First-principles data

Q: What does r2SCAN+rVV10 with HSE06 band edges give for rhombohedral CsGeI$_3$ (11$\bar{2}$0) covered by trigonal Ag$_2$F (10$\bar{1}$0) (remark: this method failed a lab check: a barrier's change between two metals on one substrate)?
A: The n-type Schottky barrier is 0.697 eV and the p-type Schottky barrier is 0.371 eV.

Q: What does r2SCAN+rVV10 give for a Ti (0001)/YOF (0001) stack (remark: this method failed a lab check: a work of adhesion's change between two substrates)?
A: The work of separation is 1.03 J/m2, the W$_{adh}$ (upper limit 2 × metal surface energy) is 1.03 J/m2 and the Young's contact angle is 125 °.

Task: estimate the r2SCAN with HSE06 band edges result for the AlAs (110)/EuSi$_2$ interface (remark: this method failed a lab check: a barrier's change between two contacts on one III–V crystal; this method failed a lab check: a barrier's change between two nitrides or other such compounds on Si or Ge).
Answer: n-type Schottky barrier 0.808 eV and p-type Schottky barrier 1.19 eV

Task: estimate the r2SCAN+rVV10 with HSE06 band edges result for tetragonal Ba$_2$ZrO$_4$ (001) with a rhombohedral Cs$_2$O (0001) overlayer.
Answer: band offset VBM(Cs$_2$O) − VBM(Ba$_2$ZrO$_4$) 2.44 eV and band offset CBM(Cs$_2$O) − CBM(Ba$_2$ZrO$_4$) 0.0963 eV

Q: What does r2SCAN+rVV10 give for Ibam SiS2(110) on P63/mmc MoTe2(0001), fit 2?
A: The work of separation is 0.188 J/m2, the d$_{min}$ (film–substrate) is 3.55 Å and the interface dipole potential step ΔV is -0.100 eV.

Task: estimate the r2SCAN+rVV10 result for Fm-3m PbTe(100) on Fmmm Rb2P3(001).
Answer: work of separation 0.275 J/m2, d$_{min}$ (film–substrate) 3.71 Å and interface dipole potential step ΔV 2.15 eV

Q: What does r2SCAN+rVV10 give for triclinic HfZrO$_4$ (101) [baddeleyite (-101)]/orthorhombic SrGd$_2$O$_4$ (001)?
A: The work of separation is 1.86 J/m2, the d$_{min}$ (film–substrate) is 1.94 Å and the interface dipole potential step ΔV is 1.23 eV.

Task: estimate the HSE06 with spin–orbit coupling result for the Zn$_{0.375}$Cd$_{0.625}$Se/Hg$_{0.125}$Zn$_{0.5625}$Cd$_{0.1875}$Mg$_{0.125}$Se interface (substrate: InP(001)).
Answer: band offset CBM(Hg$_{0.125}$Zn$_{0.5625}$Cd$_{0.1875}$Mg$_{0.125}$Se) − CBM(Zn$_{0.375}$Cd$_{0.625}$Se) 0.0930 eV, band offset VBM(Zn$_{0.375}$Cd$_{0.625}$Se) − VBM(Hg$_{0.125}$Zn$_{0.5625}$Cd$_{0.1875}$Mg$_{0.125}$Se) -0.0104 eV, calculated band gap of Zn$_{0.375}$Cd$_{0.625}$Se 1.62 eV and calculated band gap of Hg$_{0.125}$Zn$_{0.5625}$Cd$_{0.1875}$Mg$_{0.125}$Se 1.70 eV

Task: estimate the r2SCAN result for Fe$_3$In (Pmmn, #59).
Answer: cell volume per atom 14.2 Å³ per atom

Task: estimate the r2SCAN+rVV10 with HSE06 band edges result for cubic Ca$_2$Nb$_2$O$_7$ (110) with a cubic Y$_2$Ti$_2$O$_7$ (110) overlayer.
Answer: band offset VBM(Y$_2$Ti$_2$O$_7$) − VBM(Ca$_2$Nb$_2$O$_7$) -1.44 eV and band offset CBM(Y$_2$Ti$_2$O$_7$) − CBM(Ca$_2$Nb$_2$O$_7$) 0.130 eV

Q: What does r2SCAN give for the (111) facet of As$_4$Cr$_3$Fe (P2/m, #10)?
A: The work function Φ is 4.87 eV.

Q: What does r2SCAN+rVV10 with HSE06 band edges give for a Pt (001)/SnO$_2$ (100) stack?
A: The n-type Schottky barrier is 0.0640 eV.